With r2SCAN, we obtain for monoclinic In<sub>5</sub>GaAl<sub>2</sub>N<sub>4</sub>P<sub>4</sub> [Pm, #6] an energy of mixing from Ga3AlN2P2 and In3AlN2P2 in the R3m structure of -41.18 meV/atom.